Calculated properties

hybrid DFT (HSE06) run on α-quartz O2Si, defect pair of a gallium dopant on a silicon site and a carbon dopant on an oxygen site, charge 0, spin 1/2, about C1 symmetry, nucleus: O with 1 Si at 1.60 Å and 1 Ga at 1.77 Å, 3.08 Å from the atom with the most spin finished: ¹⁷O A_iso = -3.40 MHz, axial component of the ¹⁷O hyperfine tensor, (A∥ − A_iso)/2 = -1.70 MHz, nuclear quadrupole coupling constant of ¹⁷O = -4.61 MHz, η = 0.71, Voronoi spin population of the atom = 0.009 electrons, integrated p spin density inside the atomic PAW sphere = 0.007 electrons
PBEsol on HSE06 geometries run on GaInO4Zn (space group No. 10), iron dopant on a gallium site, Ga and Zn ordered in rows, charge +1, spin 2, about Cs symmetry, nucleus: O with 1 Fe at 1.83 Å and 2 Zn at 2.00 Å, 1.83 Å from the atom with the most spin finished: ¹⁷O A_iso = -10.6 MHz, axial component of the ¹⁷O hyperfine tensor, (A∥ − A_iso)/2 = 0.82 MHz, Voronoi spin population of the atom = 0.218 electrons
hybrid DFT (HSE06) run on alpha-Al2O3, defect pair of an aluminum vacancy and a silicon dopant on an aluminum site, charge -1, spin 1/2, about C1 symmetry, nucleus: O with 3 Al at 1.87 to 1.99 Å, with the most spin finished: ¹⁷O A_iso = -53.5 MHz, axial component of the ¹⁷O hyperfine tensor, (A∥ − A_iso)/2 = -124 MHz, nuclear quadrupole coupling constant of ¹⁷O = -13.1 MHz, η = 0.21, Voronoi spin population of the atom = 0.805 electrons, site-projected net spin of s character (PAW sphere) = 0.013 electrons
DD-PBE0 on HSE06 geometries run on HfO2 (space group Pca21), interstitial O, charge +1, spin 1/2, about C1 symmetry, nucleus: O with 3 Hf at 2.04 to 2.17 Å, 2.43 Å from the atom with the most spin (remark: this charge is never the stable one; the electron may be partly the host's own) finished: ¹⁷O A_iso = -5.25 MHz, axial component of the ¹⁷O hyperfine tensor, (A∥ − A_iso)/2 = -8.68 MHz, nuclear quadrupole coupling constant of ¹⁷O = 1.36 MHz, Voronoi spin population of the atom = 0.049 electrons
r2SCAN on HSE06 geometries run on monoclinic O2Zr (space group No. 14), defect pair of an oxygen vacancy and a nitrogen dopant on an oxygen site, charge 0, spin 1/2, on the O site with 4 Zr at a mean 2.21 Å and the O site with 3 Zr at a mean 2.09 Å, about C1 symmetry, nucleus: O with 3 Zr at 2.06 to 2.15 Å, 3.61 Å from the atom with the most spin (remark: in a test radical the isotropic part was over 25% off the all-electron value) finished: ¹⁷O A_iso = -10.4 MHz, axial component of the ¹⁷O hyperfine tensor, (A∥ − A_iso)/2 = -2.94 MHz
DD-PBE0 on HSE06 geometries run on cubic In2O3, defect pair of an indium vacancy and a tin dopant on an indium site, charge -1, spin 1/2, on the In site with 6 O at a mean 2.18 Å and the In site with 6 O at a mean 2.19 Å, about C1 symmetry, nucleus: O with 3 In at 2.20 to 2.28 Å, with the most spin (remark: this charge is never the stable one) finished: ¹⁷O A_iso = -48.1 MHz, axial component of the ¹⁷O hyperfine tensor, (A∥ − A_iso)/2 = -125 MHz, nuclear quadrupole coupling constant of ¹⁷O = -14.0 MHz, Voronoi spin population of the atom = 0.856 electrons